Simulation summary

r2SCAN ΔSCF predicts that an O atom (neighbours Zn at 1.95 Å (which has 4 O), In at 2.08 Å (5 O), Ga at 2.15 Å (5 O), Zn at 2.18 Å (5 O)) in amorphous indium gallium zinc oxide with an atomic ratio of In:Ga:Zn = 2:1:2 (quenched structure 2, no defects) (remark: not checked against measurements; a learned potential made the glass) has an O 1s chemical shift in binding energy, referenced to the average of all O sites in the defect-free film of -0.70 eV. HSE06 ΔSCF predicts that an O atom (bonded to 2 Si at 1.54 to 1.66 Å with an angle of 160°; 2.4 Å from the defect's centre; 2.8 Å into the amorphous SiO2 from the interface) at an O vacancy (charge +2; 0.4 Å into the amorphous SiO2 from the interface) in a stack of simulation model 2 of a non-crystalline SiO2 layer over non-crystalline InGaZnO4 (remark: atoms' shifts narrowly missed their lab check; one small model of the interface; includes a wider rearrangement of the stack) has an O 1s core-level shift (CLS) referenced to the same atom in the defect-free cell of 1.99 eV. LAK ΔSCF on r2SCAN geometries predicts that an O atom (neighbours Ga at 1.78 Å (which has 4 O), Zn at 2.02 Å (4 O), In at 2.18 Å (5 O); 2.22 Å from the defect) at an O vacancy (charge +2; the missing O was bonded to 2 In and 1 Ga; nearest metals In at 2.5 Å, In at 2.6 Å, Ga at 2.6 Å, Ga at 3.2 Å and Zn at 3.2 Å) in amorphous InGaZnO4 (cooled at 3 K/ps) (remark: not checked against measurements; a learned potential made the glass; without the cell's charged background, about 0.2 eV higher per unit of positive charge) has an O 1s chemical shift in binding energy, referenced to the average of all O sites in the defect-free film of -0.37 eV. HSE06 ΔSCF on r2SCAN geometries gives an O atom (neighbours Zn at 1.94 Å (which has 4 O), Zn at 1.99 Å (4 O), Zn at 2.00 Å (4 O), Zn at 2.00 Å (4 O)) in a-GaZnO (Ga:Zn = 1:2) (quenched structure 2, no defects) (remark: not checked against measurements; a learned potential made the glass) an O 1s chemical shift in binding energy, referenced to the average of all O sites in the defect-free film of -0.02 eV. r2SCAN ΔSCF predicts that the (O_{i} + O_{i}) complex in α-quartz SiO2 (charge -2, atom: O with 2 Si at 1.58 to 1.75 Å, 2.4 Å from the defect) (remark: such values missed their lab check) has an O 1s binding energy shift with respect to the pristine bulk of -3.18 eV, an initial-state contribution to the O 1s core-level shift relative to the perfect crystal of -2.99 eV and a final-state term of the O 1s CLS (referenced to the defect-free bulk) of -0.19 eV. PBEsol ΔSCF on r2SCAN+rVV10 geometries predicts that an O atom (bonded to O and Al of the surface; accepting an H bond from O) of adsorbed atomic O on a-Al2O3 functionalized with OH at 7.2 groups/nm² (areal coverage of 0.90 per square nanometer) (remark: not checked against measurements; one small patch, and a learned potential made the glass; the surface is metastable, as it has a lower form; at best metastable, as a reacted form is lower; a bond of the surface opens; less sure, as electrons probably drifted into a level that the hole pulls down) has an O 1s BE shift from O with 2 bonded H neighbors in H2O vapor of -2.45 eV. r2SCAN ΔSCF gives an O atom (neighbours Zn at 2.00 Å (which has 4 O), In at 2.17 Å (5 O), In at 2.27 Å (5 O), In at 2.28 Å (5 O); 2.82 Å from the defect) at an O vacancy (charge +2; the missing O was bonded to 1 In, 1 Ga and 2 Zn; nearest metals Zn at 1.8 Å, In at 2.3 Å, Zn at 2.5 Å, Zn at 3.0 Å and Ga at 3.1 Å) in amorphous In-Ga-Zn oxide (In:Ga:Zn = 1:1:2) (remark: not checked against measurements; a learned potential made the glass; includes a lasting rearrangement of the glass; without the cell's charged background, about 0.2 eV higher per unit of positive charge) an O 1s chemical shift in binding energy, referenced to the average of all O sites in the defect-free film of -0.39 eV. r2SCAN ΔSCF on HSE06 geometries gives an O atom (bonded to 3 Al at 1.73 to 1.82 Å; 4.6 Å from the defect's centre; 4.2 Å into the amorphous Al2O3 from the interface) at an O vacancy (charge 0; 3.3 Å into the amorphous Al2O3 from the interface) in a stack of Al2O3 on cation-terminated In0.5Ga0.5As(001) (remark: atoms' shifts narrowly missed their lab check; one small model of the interface; the alloy is an ordered stand-in) an EB − ⟨EB⟩ for O 1s (average taken inside the amorphous Al2O3 without the defect) of -0.07 eV. LAK ΔSCF on r2SCAN geometries gives an O atom (of a hydroxyl; neighbours Ga at 1.84 Å (which has 4 O), In at 2.20 Å (6 O); H at 0.967 Å; 0.97 Å from the defect) at interstitial H (charge -1; as a hydroxyl; nearest metals Ga at 2.5 Å, Zn at 2.7 Å, In at 2.7 Å, Zn at 3.1 Å and In at 3.2 Å) in amorphous In-Ga-Zn oxide (In:Ga:Zn = 4:1:1) (remark: a learned potential made the glass; it may ionize in a larger cell; metals trap two of the electrons, and in HSE06 such forms are almost never as stable as charge +1; without the cell's charged background, about 0.2 eV higher per unit of positive charge) an O 1s chemical shift in binding energy, referenced to the average of all O sites in the defect-free film of 2.18 eV. r2SCAN ΔSCF gives an O atom (neighbours Ga at 1.86 Å (which has 4 O), Ga at 1.94 Å (5 O), Ga at 2.13 Å (5 O), Zn at 2.17 Å (5 O); 3.79 Å from the defect) at an O vacancy holding one H (charge +1; as H on metal; the missing O was bonded to 1 In, 1 Ga and 2 Zn; nearest metals In at 1.9 Å, Zn at 2.0 Å, Zn at 2.1 Å, Ga at 2.2 Å and Ga at 3.6 Å) in amorphous indium gallium zinc oxide with an atomic ratio of In:Ga:Zn = 2:1:1 (remark: not checked against measurements; a learned potential made the glass; without the cell's charged background, about 0.2 eV higher per unit of positive charge) an O 1s chemical shift in binding energy, referenced to the average of all O sites in the defect-free film of 0.30 eV. HSE06 ΔSCF gives an O atom (bonded to 3 Al at 1.77 to 1.84 Å; 3.3 Å into the amorphous Al2O3 from the interface at the N face (000-1) of GaN) in a stack of Al2O3/GaN(0001) (remark: atoms' shifts narrowly missed their lab check; one small model of the interface; the glass has partly ordered) an O 1s binding energy shift relative to the average inside the amorphous Al2O3 of -0.37 eV. HSE06 ΔSCF gives an O atom (bonded to 2 Ga at 1.86 to 1.89 Å, 1 Hf at 2.26 Å and 1 In at 2.34 Å; 3.3 Å from the defect's centre; 2.0 Å into the amorphous InGaZnO4 from the interface) at interstitial H (charge +1; 0.4 Å into the amorphous HfO2 from the interface) in a stack of amorphous HfO2 on amorphous InGaZnO4 (remark: atoms' shifts narrowly missed their lab check; one small model of the interface; includes a wider rearrangement of the stack) an EB − ⟨EB⟩ for O 1s (average taken inside the amorphous InGaZnO4 without the defect) of 0.83 eV. PBEsol ΔSCF on HSE06 geometries gives an O atom (bonded to 2 Si at 1.59 to 1.65 Å with an angle of 161°; 0.8 Å into the amorphous SiO2 from the interface) in a stack of simulation model 2 of a non-crystalline HfO2 layer over non-crystalline SiO2 (remark: atoms' shifts narrowly missed their lab check; one small model of the interface; includes this model's interface dipole) an O 1s binding energy shift relative to the average inside the amorphous HfO2 of 1.43 eV, a ΔEB(O 1s, initial state) relative to the amorphous HfO2 interior mean of 0.12 eV and a final-state contribution to the O 1s core-level shift relative to the mean line inside the amorphous HfO2 of 1.31 eV. PBEsol ΔSCF on HSE06 geometries gives an O atom (bonded to 1 Ga at 1.77 Å and 1 Hf at 1.93 Å with an angle of 137°; 1.0 Å into the amorphous HfO2 from the interface) in a stack of HfO2/GaAs(001) stack (Ga-terminated substrate) (remark: atoms' shifts narrowly missed their lab check; one small model of the interface) an O 1s binding energy shift relative to the average inside the amorphous HfO2 of -0.76 eV, a ΔEB(O 1s, initial state) relative to the amorphous HfO2 interior mean of -0.52 eV and a final-state contribution to the O 1s core-level shift relative to the mean line inside the amorphous HfO2 of -0.24 eV. HSE06 ΔSCF on r2SCAN geometries predicts that an O atom (of a hydroxyl; neighbours In at 2.17 Å (which has 5 O), In at 2.32 Å (6 O), In at 2.43 Å (5 O); H at 0.977 Å; 0.98 Å from the defect) at an O vacancy holding two H (charge +2; as one H on metal and a hydroxyl; the missing O was bonded to 3 In; nearest metals In at 2.1 Å, In at 2.5 Å, Zn at 2.8 Å, In at 2.9 Å and Zn at 3.4 Å) in amorphous In-Ga-Zn oxide (In:Ga:Zn = 4:2:3) (remark: a learned potential made the glass; without the cell's charged background, about 0.2 eV higher per unit of positive charge) has an O 1s chemical shift in binding energy, referenced to the average of all O sites in the defect-free film of 1.60 eV. PBEsol ΔSCF on r2SCAN+rVV10 geometries gives an O atom (bonded to C and Si, and to Al of the surface) of intact adsorbed SiMe3(OMe) on bare, unpassivated (110) NiAl (areal coverage of 1.08 per square nanometer) (remark: not checked against measurements; the hole is probably overscreened in this small cell) a core-level O 1s binding-energy shift (relative to O bonded to C and Si in gaseous SiMe3(OMe), after adding the adsorbate-free surface's work function) of 0.30 eV. PBEsol ΔSCF on HSE06 geometries predicts that an O atom (bonded to 3 Al at 1.71 to 1.87 Å; 2.7 Å from the defect's centre; 5.2 Å into the amorphous Al2O3 from the interface at the Ga face (0001) of Al0.25Ga0.75N) at an O vacancy (charge +1; spin moment 1 μB; 3.2 Å into the amorphous Al2O3 from the interface at the N face (000-1) of Al0.25Ga0.75N) in a stack of Al2O3/Al0.25Ga0.75N(0001) (remark: atoms' shifts narrowly missed their lab check; one small model of the interface; the glass has partly ordered; the mean of any spin-split line) has an EB − ⟨EB⟩ for O 1s (average taken inside the amorphous Al2O3 without the defect) of 0.81 eV. PBEsol ΔSCF on r2SCAN geometries predicts that an O atom (bonded to 3 Hf at 2.08 to 2.23 Å; 2.3 Å from the defect's centre; 3.6 Å into the monoclinic HfO2(010) from the electrode's outer plane) at H on O's site (1.8 Å into the monoclinic HfO2(010) from the electrode's outer plane) in a stack of monoclinic HfO2(010) between TiN(001) electrodes (remark: atoms' shifts narrowly missed their lab check; one small model of the interface; the stack has a lower, rebuilt form) has an O 1s core-level shift (CLS) referenced to the same atom in the defect-free cell of 0.83 eV, an O 1s ΔBE, initial-state part (with defect minus without, same atom) of 1.08 eV and an O 1s ΔBE, final-state part (with defect minus without, same atom) of -0.25 eV. LAK ΔSCF on r2SCAN geometries gives the O atom (of those within 4 Å) whose 1s level changes most at an O vacancy holding one H (charge -1; with two electrons trapped on metals) in a-GaZnO (Ga:Zn = 1:1) (remark: not checked against measurements; a learned potential made the glass; without the cell's charged background, about 0.2 eV higher per unit of positive charge; most sites are probably less stable than at charge +1) an average O 1s chemical shift from the mean oxygen binding energy in the defect-free film (6 sites) of -0.56 eV, a XPS binding-energy shift of O 1s from the oxygen average in the defect-free film (lowest value among 6 sites) of -1.24 eV and an O 1s core-level binding energy shift relative to the O average in the defect-free film (maximum over 6 sites) of 0.35 eV. r2SCAN ΔSCF on HSE06 geometries predicts that an O atom (bonded to 2 Si at 1.60 to 1.72 Å with an angle of 129°; 2.3 Å from the defect's centre; 1.0 Å into the amorphous SiO2 from the interface) at interstitial H (charge -1; 0.5 Å into the amorphous SiO2 from the interface) in a stack of SiO2 on Si(111) (remark: atoms' shifts narrowly missed their lab check; one small model of the interface) has an EB − ⟨EB⟩ for O 1s (average taken inside the amorphous SiO2 without the defect) of -2.10 eV. HSE06 ΔSCF on r2SCAN geometries predicts that a hydroxyl's O at interstitial H (charge -1; with two electrons trapped on metals) in a-GaZnO (Ga:Zn = 5:1) (remark: a learned potential made the glass; without the cell's charged background, about 0.2 eV higher per unit of positive charge; some sites may ionize in a larger cell; some sites include a lasting rearrangement of the glass; most sites are probably less stable than at charge +1) has an average O 1s chemical shift from the mean oxygen binding energy in the defect-free film (8 sites) of 0.96 eV, a XPS binding-energy shift of O 1s from the oxygen average in the defect-free film (lowest value among 8 sites) of -0.17 eV, an O 1s core-level binding energy shift relative to the O average in the defect-free film (maximum over 8 sites) of 1.72 eV, a mean shift in O 1s core-electron binding energy (ΔCEBE) across the 4 sites whose first coordination shell is 2 Ga, measured from the O average in the defect-free film of 1.30 eV and a relative O 1s binding energy (O mean in the defect-free film set to zero), mean across the 3 sites with 1 Ga + 1 Zn coordination of 0.26 eV. PBEsol ΔSCF on HSE06 geometries gives an O atom (bonded to 1 Si at 1.64 Å and 1 As at 1.83 Å with an angle of 147°; bonded to the added As; at the Si/SiO2 interface at the channel's upper face) at a Si dangling bond (backed by two Si and one O) with As in place of the Si (charge 0; 0.5 Å into the Si from the Si/SiO2 interface at the channel's upper face) in a stack of HfO2 on SiO2/Si(001) (remark: atoms' shifts narrowly missed their lab check; one small model of the interface) an O 1s XPS chemical shift from the mean line inside the amorphous SiO2 on the top face of the channel in the defect-free stack of -1.49 eV, an initial-state part of the O 1s shift (relative to the mean line inside the amorphous SiO2 on the channel's upper face without the defect) of -0.03 eV and a final-state (screening) part of the O 1s shift (relative to the mean line inside the amorphous SiO2 on the channel's upper face without the defect) of -1.46 eV. r2SCAN ΔSCF on HSE06 geometries predicts that an O atom (bonded to 1 Si at 1.65 Å, 1 Hf at 2.22 Å and 1 Zr at 2.30 Å; 3.8 Å from the defect's centre; at the interface) at an O vacancy (charge +2; 0.4 Å into the orthorhombic Hf0.5Zr0.5O2 from the interface) in a stack of o-phase Hf0.5Zr0.5O2(100) on an amorphous SiO2 layer (remark: atoms' shifts narrowly missed their lab check; one small model of the interface; the alloy is an ordered stand-in; atoms move off their sites) has a core-level O 1s binding-energy shift (relative to the mean line inside the orthorhombic Hf0.5Zr0.5O2 without the defect) of 0.79 eV. PBEsol ΔSCF on r2SCAN geometries gives a Sn_{Si} center in Si2N2O [Cmc21, orthorhombic] (charge 0, atom: O with 1 Si at 1.62 Å and 1 Sn at 1.92 Å, 1.9 Å from the defect) (remark: such values missed their lab check) an O 1s binding energy shift with respect to the pristine bulk of -0.54 eV.